First-principles data

MnBiSbTe4 [R3m], sheet, 1 layer / DFT-LDA / ΔHf: -0.06 eV/atom
cubic Si5Ge3 [P-43m] / r2SCAN+rVV10 / hardness (Vickers, empirical estimate): 9.634 GPa / longitudinal sound velocity vl (polycrystalline): 7.040 km s⁻¹ / transverse wave speed cT in a polycrystalline solid: 4.240 km s⁻¹ / elastic Debye temperature θD: 506.3 K
monoclinic GaAl4As3Sb2 [Cm], Sn incorporated on the Sb sublattice (Sn_Sb) (site 1 of 2), 1/6 substitution / SCAN (remark: doubtful) / cell spin magnetic moment: 0.428 μ_B / largest single-site spin moment (m_max): 0.096 μ_B
trigonal In2PSb [P3m1] / r2SCAN meta-GGA (remark: doubtful: it includes the strain energy of another functional's geometry) / ΔHf: -0.23 eV/atom
monoclinic Ti3Co2NiSiGe2 [Pm] / SevenNet-0 (machine-learned potential) / G_VRH: 52.57 GPa / Young's modulus (Voigt–Reuss–Hill average): 142.6 GPa / frequency of the highest optical mode at Γ in the computed cell: 362.8 cm-1 / Ti3Co2NiSi3–Ti3Co2NiGe3 mixing energy (Amm2 endmembers as reference): -2.729 meV per atom
Al3PAs2 [P3m1], (11-20) surface, 4.0 Å film / r2SCAN meta-GGA / ionization potential (IP): 6.03 eV
hexagonal ZrTi2 [P-6m2], (11-20) surface plane, d_slab = 9.4 Å / DFT-LDA (remark: doubtful: it includes the strain energy of another functional's geometry) / E_surf: 2.04 J m-2
monoclinic YSc5N6 [C2/m], (100) surface plane, d_slab = 6.9 Å / PET-MAD-S 1.6 (machine-learned potential) / E_surf: 1.62 J m-2
Al4As3Sb [Cm], (010) surface, 6.2 Å film / HSE06@PBE (remark: doubtful: the step to a band edge, which was taken from another method's bands, may not hold here) / CBM depth below vacuum: 4.79 eV
InGaSe2 [Cm], sheet, 2 layers / PBE+D3 (remark: doubtful) / ionization potential (IP): 5.59 eV
monoclinic TiPdNi2Si4 [Pm], Al incorporated on the Si sublattice (Al_Si) (site 3 of 4), with 25% aluminum / DFT (PBEsol) / N(E) within ~0.4 eV of EF: 0.605 states/eV per atom
Ga2PAs [R3m], (11-20) surface, 9.7 Å film / PET-OMat-S (machine-learned potential) / E_surf: 0.62 J m-2
Sn2Si3Ge5 [Cm], neutral Ge-on-Si antisite (site 1 of 2), 30-atom cell, from the pure elements / vdW-DF-C09 (remark: doubtful: it includes the strain energy of another functional's geometry) / E_f: -0.05 eV
rhombohedral In5P2AsSb2 [R3m], (11-20) surface plane, d_slab = 8.7 Å / WC (remark: doubtful: it includes the strain energy of another functional's geometry) / E_surf: 0.46 J m-2
monoclinic SnSSe [Cm], atomically thin sheet, 2-layer / PBE+D3(BJ) (remark: doubtful) / ionization potential (IP): 6.15 eV
rhombohedral GaScAl2O6 [R3] / PW91 / hole effective mass mh* harmonically averaged over directions: 1.649 mₑ
orthorhombic Ag3TaS2Te2 [Cmm2] / PET-OMat-S (machine-learned potential) / average volume per atom: 30.9 A^3/atom
InGaNAs [P3m1], (11-20) surface, 7.4 Å film / DFT (PBE) / ionization potential (IP): 4.70 eV
bcc Fe [Im-3m], (111) surface plane, d_slab = 4.1 Å / DFT (PBE) / work function: 3.88 eV; vs measured: work function = 4.81 eV (bcc, single crystal, (111) face, photoemission)
ramsdellite MnO2, (001) surface plane, d_slab = 7.0 Å / PW91 (remark: not the ground state) / CBM depth below vacuum: 5.85 eV; vs measured: MnO2 (β, P42/mnm): electron affinity = 5.29 eV (pyrolytic, high vacuum after heat treatment)
monoclinic MgZnBr4 [C2/m], atomically thin sheet, 3-layer / PET-OMAD-S+D3(BJ) (machine-learned potential) / energy of cleavage: 0.33 J m-2
Ge2SiC [P-4m2], Sb substituting for Ge, 1 in 16 / GFN1-xTB (tight binding) / N(E) within ~0.4 eV of EF: 0.161 states/eV per atom
Cu2InAlO4 [C2/m], (010) surface, 7.7 Å film / DFT (PBE) / E_surf: 0.77 J m-2
trigonal Sc2Ge2S5 [P-3m1] / r2SCAN+rVV10 / computed electronic band gap: 1.03 eV